{"formula": "VIr3Al2", "sg": "P4/mmm", "xc": "DFT-HSE06", "computed band gap [eV]": 0.00}
{"formula": "Mn3Fe2", "sg": "P4/mmm", "xc": "DFT-PBEsol", "net magnetic moment μ [Bohr magnetons per atom]": 1.36}
{"formula": "FrNa3I4", "sg": "Cmmm", "xc": "DFT-HSE06", "computed band gap [eV]": 4.10}
{"formula": "TlPF4", "sg": "C2", "xc": "WC", "remark": "doubtful", "hole conductivity effective mass (directional harmonic mean) [m₀]": 2.901}
{"formula": "Mg5CdZn2O8", "sg": "P4/mmm", "case": "pressurized to 5 GPa", "xc": "DFT-r2SCAN", "volume [Å^3/atom]": 9.8}
{"formula": "YSeO3F", "sg": "P21/m", "case": "-0.75% uniaxial strain along [100]", "xc": "DFT-r2SCAN", "remark": "without LO-TO splitting", "highest phonon wavenumber at q = 0 (without LO–TO splitting) [cm^-1]": 866}
{"formula": "GeSi8C", "sg": "R3m", "xc": "rVV10", "electronic DOS in a window of about ±0.2 eV centered on the Fermi energy [states/eV per atom]": 0.049}
{"formula": "CsRb5Au2Br4", "sg": "C2/m", "case": "-1% (001) biaxial strain", "xc": "DFT-r2SCAN", "lowest zone-centre optic mode frequency (negative when imaginary) [cm^-1]": 32.91, "ε_∞ (isotropic average)": 2.796, "direction-averaged n(0)": 1.672}
{"formula": "YScAu2O6", "sg": "P2/m", "xc": "DFT-PBEsol", "average electron effective mass [m₀]": 2.96}
{"formula": "Fr2Ag3I2Br3", "sg": "C2/m", "xc": "DFT-PBEsol", "formation enthalpy [eV atom⁻¹]": -0.93}
{"formula": "InAl2GaAs2Sb2", "sg": "Pm", "case": "(010)-plane biaxial strain: +1.5%, cell clamped out of plane", "xc": "DFT-PBEsol", "lowest zone-centre optic mode frequency (negative when imaginary) [cm^-1]": 41.43}
{"formula": "CaCdSn2P4", "sg": "I-4", "xc": "r2SCAN+D3(BJ)-ATM", "remark": "without LO-TO splitting", "highest phonon wavenumber at q = 0 (without LO–TO splitting) [cm^-1]": 354}